Computed values

- clean, OH-free siloxane surface of α-quartz SiO2(0001), reaction SiH(NMe2)3 → SiH(NMe2)2* + NMe2* (dissociative adsorption), simulation box cross-sectional area: 1.44 nm2: HSE06-D3(BJ)//r²SCAN+rVV10 with a ωB97M-V cluster correction (remark: r2SCAN+rVV10 missed its lab check on barriers; may be largely strain) energy barrier relative to the adsorbed reactants 3.50 eV, TS energy relative to isolated reactants 2.90 eV, overall ΔE‡ (greatest rise from any state to any that follows it) 3.50 eV